According to ωB97M-V/SMD//B3LYP-D4, aqueous H2O2 oxidation, with NH3 participating, of the Ge–Si bond in a cluster mimicking SiGe (Ge(SiH3)2(OH)-SiH3) (stepwise oxidation mechanism, with 3 additional explicit waters, etchant as a preformed complex at 1 M) (remark: this method missed its lab check; the change with temperature is unreliable; ωB97M-V's barriers for Ge and SiGe are far above those from measured etch rates) has a Gibbs energy of activation at 80 °C taken as the largest increase from the reactants or any preceding minimum of 67.2 kJ mol⁻¹ and a common logarithm of the transition-state theory (TST) rate per bond per second with 1 molar pre-associated etchant at 80 °C of 2.9.
According to ωB97M-V/SMD//B3LYP-D4, the aqueous-phase hydrolysis of the Si-Ge linkage by water in the Si(GeH3)(OH)F-GeH3 cluster representing SiGe (pure water, 3 explicit water molecules added, via the associative pathway) (remark: this method missed its lab check; the change with temperature is unreliable; ωB97M-V's barriers for Ge and SiGe are far above those from measured etch rates) has a Gibbs energy of activation at 80 °C taken as the largest increase from the reactants or any preceding minimum of 79.5 kJ mol⁻¹, a base-10 logarithm of the per-bond Eyring rate (s⁻¹) in neat water at 80 °C of 1.1, a Gibbs energy of activation at 160 °C taken as the largest increase from the reactants or any preceding minimum of 94.1 kJ mol⁻¹ and a base-10 logarithm of the per-bond Eyring rate (s⁻¹) in neat water at 160 °C of 1.6.